Computed values

According to DFT-PBEsol, randomly placed Cl atoms on Si sites in Ni1 Si1 in Pnma (concentration 12% on the silicon sublattice, 6.2 per 100 sites overall) has a typical Cl–Cl nearest-neighbor distance of 3.13 Å, a typical shortest Cl–Si distance for each Cl atom of 2.91 Å, a typical shortest Cl–Ni distance for each Cl atom of 2.24 Å, a typical Si–Si nearest-neighbor distance of 2.64 Å, a typical shortest Si–Ni distance for each Si atom of 2.27 Å and a typical Ni–Ni nearest-neighbor distance of 2.60 Å.
At the rev-vdW-DF2 level, NH3* → NH2* + H* on Rh(111) precovered with 3.0 PF3/nm² (in-plane cell area 1.01 nm²) (remark: this method missed its lab check on clean surfaces' barriers) shows an activation energy from the adsorbed reactant of 1.41 eV, a reverse activation energy relative to the separately adsorbed products of 1.19 eV and a transition-state energy relative to that on the clean surface, both referenced to the gas phase of -0.09 eV.
At the hybrid DFT (HSE06) level, the Ca(Al)-Zn(Al) associate in Al1 N1 (charge 0, spin 1, about C1 symmetry, nucleus: Zn with 4 N at 1.98 to 2.04 Å, part of the defect, 3.96 Å from the atom with the most spin) (remark: the isotropic part lacks core polarization) shows a ⁶⁷Zn isotropic hyperfine interaction A_iso of -14.1 MHz and a ⁶⁷Zn anisotropic hyperfine constant b (A∥ = a + 2b) of 2.01 MHz.
At the hybrid DFT (HSE06) level, Tc substituting for Zn in wurtzite ZnO (global-minimum configuration found for each charge state) (remark: not checked against measurements) shows a relaxation volume for q = +1, EF at the VBM of 10.3 Å^3, a relaxation volume in charge state +1 with the Fermi level at the conduction band minimum of 12.9 Å^3, a strain derivative of the defect formation energy, dE_f/dε, for biaxial tension in the (001) plane, q = +1, EF at the VBM of -201 meV/%, a lowest slope of formation energy vs. tensile strain among defect orientations, uniaxial stress along [100], charge +1, Fermi level at the valence band maximum of -80 meV/% and a max. dE_f/dε over orientations (uniaxial stress ∥ [100], tensile ε > 0, q = +1, EF = E_VBM) of -45 meV/%.
According to DFT (r2SCAN), an In atom (with a share of the trapped electrons; neighbours O at 2.14, 2.15, 2.16 and 2.25 Å; nearest metal Zn at 2.55 Å; 2.93 Å from the defect) at interstitial H (charge -1; as a hydroxyl; nearest metals Ga at 2.5 Å, In at 2.7 Å, Ga at 2.7 Å, In at 2.9 Å and Ga at 3.1 Å) in amorphous In-Ga-Zn oxide (In:Ga:Zn = 3:1:1) (remark: such values missed their lab check, which had only other elements; a learned potential made the glass; it may ionize in a larger cell; metals trap two of the electrons, and in HSE06 such forms are almost never as stable as charge +1; includes a lasting rearrangement of the glass) has a quadrupole coupling constant C_Q of ¹¹⁵In of -139 MHz and a quadrupole asymmetry parameter η of 0.16.
At the DFT (r2SCAN) level, B diffusion along the Σ7 (21-30)[0001] symmetric tilt grain boundary in hcp Ru (remark: this method missed its lab check) shows a segregation energy from the energetically most favorable site in bulk ruthenium (negative if exothermic) of -1.95 eV.
According to HSE06 on r2SCAN geometries, interstitial Zn in amorphous La2O3 (defect charge 0, energetically preferred site of each cell, arithmetic mean over cells) (remark: not checked against measurements; a learned potential made the glass; charge or spin leaves the guest in some cells; the glass settled further in some cells) has a solution energy relative to a free Zn atom of 0.17 eV.
At the RPBE//rev-vdW-DF2 level, Si2Cl6* on NiSi2(111) (Si-terminated) with 15.6 Ni per nm² pre-adsorbed (in-plane cell area 1.15 nm²) (remark: the same calculation in rev-vdW-DF2 missed its lab check on clean surfaces; it binds differently on the clean surface) shows an adsorption energy relative to that on the clean surface (positive = destabilized) of 0.13 eV.
At the DFT (r2SCAN) level, the Te(Si)-O(i) associate in Si (N↑ − N↓ equivalent to 0 μB at q = +2 and 1 μB at q = +1) (remark: such values missed their lab check) shows an E_rel (q = +2, from the q = +1 geometry) of 0.03 eV, a Huang–Rhys factor S for relaxation in charge state +2 from the geometry of charge state +1 of 1.4, an accepting-mode phonon energy ħΩ for charge state +2, along the +2/+1 configuration coordinate of 22 meV, an E_rel (q = +1, from the q = +2 geometry) of 0.03 eV, a Huang–Rhys factor S for relaxation in charge state +1 from the geometry of charge state +2 of 1.3 and an accepting-mode phonon energy ħΩ for charge state +1, along the +2/+1 configuration coordinate of 21 meV.
At the DFT (LDA) level, layered hexagonal (held flat) AlN with Mg on 6.25% of the cation sites and W on 2.08% of the cation sites (stress-free, one quasi-random Al44Mg3WN48 cell) (remark: not checked against measurements) shows a ΔE relative to wurtzite of 133.8 meV per formula unit.
According to r2SCAN molecular dynamics, the recoil ejection of Cu from the surface of bare Cu(110) (kick 50° from the outward normal at a random open azimuth to the Cu atom, which has 7 Cu-Cu bonds to the surface and is outermost, 0.72 nm² cell at 0 K) (remark: this method missed its lab check on differences between elements' cohesive energies; may be off, as the trajectory didn't conserve energy well; it passes close to another atom; a weaker kick sends it skimming sideways, and might free it in the end) has a recoil ejection threshold of 10.9 eV and a recoil threshold in units of the frozen-atom removal energy of 2.56.
According to r2SCAN ΔSCF on r2SCAN+rVV10 geometries, a C atom (bonded to H, 2 C and Ru, and to Hf of the surface; one of 2 alike) of intact adsorbed RuCp2 on pristine (001) facet of m-HfO2 (at a coverage of 0.95/nm²) (remark: its lab check passed, but had no case like this; the surface is metastable, as it has a lower form; a bond of the surface opens) has a binding energy Eb of the carbon 1s level with respect to the vacuum level of the surface without adsorbates (calibrated to one measured line) of 290.73 eV.
At the r2SCAN-D4/SMD//B3LYP-D4 level, the aqueous oxidation of the Si-Ge bond of Si(GeH3)(OH)F-GeH3 (a cluster model of SiGe) by peracetic acid (3 further explicit waters, etchant at 1 mol/L, multistep oxidation) (remark: this method missed its lab check) shows a relative Gibbs energy of the pre-reactive complex (25 °C, separated reactants as zero) of 16.6 kJ mol⁻¹, an activation free energy ΔG‡ from the isolated reactants to TS1 at 25 °C (H transfer with formation of the Si-O bond) of 35.2 kJ mol⁻¹, a ΔG(separated reactants → intermediate adduct) at 25 °C of 27.5 kJ mol⁻¹, a ΔG(TS2) vs. separated reactants (Ge–O forming, Si–Ge and O–O breaking, 25 °C) of 19.1 kJ mol⁻¹ and a ΔG(separated reactants → product complex) at 25 °C of -449.1 kJ mol⁻¹.
At the DFT-PBEsol level, the band of the antisymmetric C-H stretch of CH3 bonded to N (the higher in wavenumber of 2 such; 6 modes per cell) at the reacting site after the step La-O-H* + Hf(NMe2)4 → La-O-Hf(NMe2)3* + HNMe2 (earlier: LaCp3 binds at O-H and loses Cp as CpH, then H2O replaces the grafted group's Cp with OH, releasing CpH (twice)) on SiO2(101) (α-cristobalite, 4.9 single silanols/nm²) (in-plane cell area of 1.6 nm²) (remark: another conformer than in r2SCAN+rVV10; other bonds also changed, which the equation doesn't show; the product may have lower forms) shows a mean internuclear distance r of the bonds taking part in the stretch of 1.106 Å.
At the r2SCAN+rVV10 with HSE06 band edges + a polaron self-interaction correction level, a Rh(As) center in alpha-As2Se3 (occupying 4e with 3 Se neighbours at an average 2.42 Å) (remark: less sure for a partly filled d or f shell) shows a (0/+1) CTL above the VBM of 0.23 eV and a (0/+1) CTL below the CBM of 1.77 eV.
At the DFT (r2SCAN) level, an O atom (bonded to 2 In and 2 Ga; 3.58 Å from the defect) at an O vacancy holding two H (charge +2; as one H on metal and a hydroxyl; the missing O was bonded to 4 In; nearest metals In at 2.1 Å, In at 2.2 Å, In at 2.5 Å, In at 2.6 Å and Ga at 3.6 Å) in amorphous InGaO_x (In/Ga = 2/1) (remark: such values missed their lab check; a learned potential made the glass) shows a ¹⁷O C_Q of -3.08 MHz and a quadrupole asymmetry parameter η of 0.74.
At the RPBE at r2SCAN's lattice level, the P(N)-Be(i) associate in Ga1 N1 (charge +2, Cs symmetry, local vibrational mode: the highest of 6) shows a vibrational frequency in the harmonic approximation of 776 cm⁻¹.
At the TASK on r2SCAN geometries level, InGaZnO4 (R3m) with Sb on 25% of the Ga sites (3.1×10²¹ cm⁻³) (crystal with Ga and Zn in separate layers, periodic array of neutral dopants, at the undoped r2SCAN lattice, site symmetry m, no spin-orbit coupling) (remark: not checked against measurements) shows a calculated ⟨E⟩ − Ev of the impurity band in the bandgap of 0.11 eV, a calculated lower edge of the in-gap impurity band relative to the VBM of 0.02 eV, a calculated highest energy of the in-gap dopant band relative to the VB edge of 0.18 eV, an in-gap impurity band filling of 100 %, a dopant (Sb) contribution to the in-gap defect band of 23 % and a total projected weight of the in-gap impurity states on Sb's neighbors of 44 %.
According to rev-vdW-DF2, the Mo/Si-terminated tetragonal MoSi2(110) surface with one top-plane Si atom replaced by I (structural relaxation displaces iodine from the site) (remark: this method missed its lab check on pure metals) has an energy to replace one silicon atom with iodine, referred to gaseous HI less half a molecule of H2 and to solid silicon of -0.92 eV and an energy of segregation from the corresponding site 4.5 Å deep to this site (negative if favorable) of -5.18 eV.
At the LAK on r2SCAN geometries level, an In atom (bonded to 5 O at 2.03 to 2.28 Å) in a-InGaZnO4 obtained at a quenching rate of 3 K ps⁻¹ (defect-free, melt-quenched sample 6) (remark: such values missed their lab check, which had only other elements; a learned potential made the glass) shows a quadrupole coupling constant C_Q of ¹¹⁵In of 58 MHz.
At the DD-PBE0 on HSE06 geometries level, Sc on Si's site next to a vacancy of C in 4H-SiC in P63mc (4H polytype, charge 0, spin 1/2, on the hexagonal site of C and the quasi-cubic site of Si, about Cs symmetry, nucleus: Si with 4 C at 1.88 to 1.89 Å, 6.28 Å from the atom with the most spin, mean of 2 alike) shows a net unpaired spin inside the atomic Voronoi polyhedron of 0.010 electrons.
According to LC-ωPBE-D3(BJ)/SMD//B3LYP-D4, the aqueous oxidation of the In-As bond of In(OH)2(H2O)-AsH2 (a cluster model of InAs) by H2O2 (6 further explicit waters, etchant at 1 mol/L, multistep oxidation) (remark: this method missed its lab check; includes the metal's uptake of water; the metal may hold too few waters) has a relative Gibbs energy of the pre-reactive complex (25 °C, separated reactants as zero) of -27.0 kJ mol⁻¹, a ΔG_TS1 vs. isolated reactants (In–O bond making plus 2 H transfers, T = 25 °C) of 13.8 kJ mol⁻¹, a ΔG of the intermediate vs. separated reactants (bond intact, new ligand other than H2O on the metal, 25 °C) of -12.1 kJ mol⁻¹, a ΔG‡ of TS2 measured from the separated reactants at 25 °C (As–O formation with In–As and O–O scission and H transfer) of 126.9 kJ mol⁻¹ and a ΔG(separated reactants → product complex) at 25 °C of -291.4 kJ mol⁻¹.
At the r2SCAN+rVV10 level, NaCl-type ZnO with 25% Li and 25% Al substitution on the cation sublattice (unstressed, disorder represented by a single Zn24Li12Al12O48 quasirandom cell) shows a mean net Bader charge of Zn of 1.33 e, a mean net Bader charge of Al of 2.58 e, a mean net Bader charge of Li of 0.90 e and a mean net Bader charge of O of -1.54 e.
At the harmonic transition-state theory on rev-vdW-DF2 level, the reaction N2H4* → NH2NH* + H* on Ir(211) precovered with 12.8 F per nm² (1.09 nm² cell) (remark: this method missed its lab check on clean surfaces' barriers; any barrier to entering the layer is left out) shows a log10 of the reactive uptake coefficient at 300 °C, excluding site blocking by the layer of 0.0.